Computed values

Formula & System & Theory & Shortest bond length between an Ga atom of the adsorbate and an N atom of the surface [Å] \\
\hline
GaMe3 adsorbed on bare TiN(100) & coverage 0.86 per nm², intact & vdW-DF2 & 2.28 \\